Mo in Im3̄m, cleavage through a sheet of interstitial N in the (100) plane, N coverage 2.52 atoms nm⁻² or 1 per 4 primitive 1×1 cells, no net cell charge, cleavage through a 1.58 Å interlayer gap by RPBE on rescaled r²SCAN geometries (remark: not checked against measurements; may be of another magnetic state) → change in rigid work of separation per N atom relative to the pure crystal -1.94 eV, maximum traction under rigid separation (estimated at the r2SCAN peak-traction opening) 34.2 GPa, relative shift of the maximum traction from the pure-crystal value, estimated at the opening of maximum traction in r2SCAN -7.9 %